Computed values

gas-phase reaction VOCl₃ + HCOOH → VO(HCOO)Cl₂ + HCl
functional: CCSD(T)//ωB97X-D3(BJ)
remark: the same calculation in ωB97M-V missed its lab check on transition metals' reaction enthalpies
molar reaction enthalpy ΔrH at T = 298 K: 17.2 kJ/mol

gas-phase reaction Sn(CH₃)₃(NH₂) + NH₃ → Sn(CH₃)₂(NH₂)₂ + CH₄
functional: r²SCAN-D4//ωB97X-D3(BJ)
molar reaction enthalpy ΔrH at T = 298 K: -28.1 kJ/mol

gas-phase abstraction step [Ir(EtCp)(CO)2] + CH₃ → [Ir(cyclo[C(CH₂CH₂)CHCHCHCH])(CO)₂] + CH₄
functional: r²SCAN-D4//ωB97X-D3(BJ)
remark: the same calculation in ωB97M-V missed its lab check on transition metals' reaction enthalpies
molar reaction enthalpy ΔrH at T = 298 K: -17.0 kJ/mol

gas-phase reaction Ir(OH)₂F₄ + H₂O → Ir(OH)₃F₃ + HF
functional: CCSD(T)//ωB97X-D3(BJ)
remark: the same calculation in ωB97M-V missed its lab check on transition metals' reaction enthalpies; strong spin-orbit coupling is left out
molar reaction enthalpy ΔrH at T = 298 K: -30.7 kJ/mol

gas-phase reaction Nb(OH)₂Cl₃ + H₂O → Nb(OH)₃Cl₂ + HCl
functional: PBE0-D3(BJ)//ωB97X-D3(BJ)
remark: the same calculation in ωB97M-V missed its lab check on transition metals' reaction enthalpies
molar reaction enthalpy ΔrH at T = 298 K: 7.8 kJ/mol

gas-phase reaction Zr(NH₂)F₃ + NH₃ → Zr(NH₂)₂F₂ + HF
functional: PW6B95-D3(BJ)//ωB97X-D3(BJ)
remark: the same calculation in ωB97M-V missed its lab check on transition metals' reaction enthalpies
molar reaction enthalpy ΔrH at T = 298 K: 112.6 kJ/mol

gas-phase abstraction Ti(CH3)2Cp2 + H → Ti(CH2)(CH3)Cp2 + H2
functional: PW6B95-D3(BJ)//ωB97X-D3(BJ)
remark: the same calculation in ωB97M-V missed its lab check on transition metals' reaction enthalpies
molar reaction enthalpy ΔrH at T = 298 K: -31.5 kJ/mol

the gas-phase abstraction RhH(CO)4 + CF3 → Rh(CO)4 + CHF3
functional: r²SCAN-D4//ωB97X-D3(BJ)
remark: the same calculation in ωB97M-V missed its lab check on transition metals' reaction enthalpies
molar reaction enthalpy ΔrH at T = 298 K: -141.9 kJ/mol

insertion reaction RuCl₂(CO)₃ + SiF₂ → Ru(SiClF₂)Cl(CO)₃ in the gas phase
functional: PBE0-D3(BJ)//ωB97X-D3(BJ)
remark: the same calculation in ωB97M-V missed its lab check on transition metals' reaction enthalpies
molar reaction enthalpy ΔrH at T = 298 K: -292.8 kJ/mol

gas-phase reaction WCl₅ + CH₃CH₂OH → W(CH₃CH₂O)Cl₄ + HCl
functional: CCSD(T)//ωB97X-D3(BJ)
remark: the same calculation in ωB97M-V missed its lab check on transition metals' reaction enthalpies; strong spin-orbit coupling is left out
molar reaction enthalpy ΔrH at T = 298 K: -58.3 kJ/mol

gas-phase protolysis Cu(iPr-amd) + (CH3)3CNH2 → Cu((CH3)3CNH) + HiPr-amd, HiPr-amd: N,N'-diisopropylacetamidine, iPr-amd: N,N'-diisopropylacetamidinate
functional: PW6B95-D3(BJ)//ωB97X-D3(BJ)
remark: the same calculation in ωB97M-V missed its lab check on transition metals' reaction enthalpies
molar reaction enthalpy ΔrH at T = 298 K: 66.5 kJ/mol

gas-phase ligand exchange Ti(N(CH₃)₂)4 + SiH(CH₃)₃ → TiH(N(CH₃)₂)3 + Si(CH₃)₃(N(CH₃)₂)
functional: r²SCAN-D4//ωB97X-D3(BJ)
remark: not checked against measurements
molar reaction enthalpy ΔrH at T = 298 K: 46.7 kJ/mol

the gas-phase protolysis TaCp(CO)4 + HCOOH → Ta(HCOO)(CO)4 + CpH
functional: ωB97M-V//ωB97X-D3(BJ)
remark: this method missed its lab check on transition metals' reaction enthalpies
molar reaction enthalpy ΔrH at T = 298 K: 84.0 kJ/mol
ΔGr at 1 bar and 100 °C: 83.1 kJ/mol
ΔGr at 1 bar and 200 °C: 82.7 kJ/mol
ΔGr at 1 bar and 300 °C: 82.3 kJ/mol
ΔGr at 1 bar and 400 °C: 81.9 kJ/mol

gas-phase ligand exchange Rh(EtCp)(cod) + AlCl3 → Rh(cod)Cl + Al(EtCp)Cl2, cod: 1,5-cyclooctadiene
functional: PW6B95-D3(BJ)//ωB97X-D3(BJ)
remark: not checked against measurements
molar reaction enthalpy ΔrH at T = 298 K: 113.7 kJ/mol

protonolysis channel of the gas-phase Ga(CH₃)₃ + HN(CH₃)₂ reaction leading to Ga(N(CH₃)₂)(CH₃)₂ + CH₄
functional: CCSD(T)//ωB97X-D3(BJ)
molar reaction enthalpy ΔrH at T = 298 K: -75.3 kJ/mol

gas-phase ligand exchange SiH3N(CH3)2 + SiH(CH3)3 → SiH4 + Si(CH3)3(N(CH3)2)
functional: PBE0-D3(BJ)//ωB97X-D3(BJ)
remark: not checked against measurements
molar reaction enthalpy ΔrH at T = 298 K: -11.5 kJ/mol